Simulation summary

Task: estimate the r2SCAN result for an extra Sn atom in amorphous SiBCN with 8% H (charge +2, mean over cells' lowest sites) (remark: the glass is a bond-switching model; the guest binds to a flaw of the glass in some cells).
Answer: net Bader charge of Sn 1.24 e and spin moment of the whole cell (N↑ − N↓) 0.0 μ_B

Task: estimate the r2SCAN result for tin diffusion via vacancies in NbC (space group Fm-3m) (on the C sublattice, in a pair with one C vacancy).
Answer: Bader charge on Sn at the saddle point -0.15 e, magnetic moment of Sn at the transition state 0 μ_B, saddle-point relaxation volume 24.0 Å^3, minimum Sn-C distance at the transition state 2.09 Å and minimum Sn-Nb distance at the transition state 2.52 Å

Task: estimate the r2SCAN result for tin diffusion via vacancies in RhAl (space group Pm-3m) (on the Al sublattice, in a pair with one Al vacancy).
Answer: Bader charge of Sn in the lowest-energy configuration 0.73 e, magnetic moment of the tin atom in the minimum-energy configuration 0 μ_B, defect-induced volume change upon relaxation, lowest-energy state 1.6 Å^3, d_min(Sn-Rh) in the lowest-energy configuration 2.60 Å and d_min(Sn-Al) in the lowest-energy configuration 3.02 Å

Task: estimate the r2SCAN result for tin diffusion via vacancies in Pd2Si (space group P-62m) (on the Pd sublattice, in a pair with one Pd vacancy).
Answer: Bader charge of Sn in the lowest-energy configuration 0.62 e, magnetic moment of the tin atom in the minimum-energy configuration 0 μ_B, defect-induced volume change upon relaxation, lowest-energy state 9.0 Å^3, d_min(Sn-Pd) in the lowest-energy configuration 2.63 Å and d_min(Sn-Si) in the lowest-energy configuration 2.85 Å